{"compound": "cubic GaAs", "system": "Ga on the As site, charge -1, spin 1/2, about C3v symmetry, nucleus: As with 4 Ga at 2.45 to 2.46 Å, 8.09 Å from the atom with the most spin, mean of 3 alike", "method": "r²SCAN on HSE06 geometries", "remark": "the isotropic part lacks core polarization; in a test radical the isotropic part was over 25% off the all-electron value", "A_iso(⁷⁵As) [MHz]": 15.3, "axial component T of the As-75 hyperfine tensor (A∥ = a_iso + 2T) [MHz]": 6.18}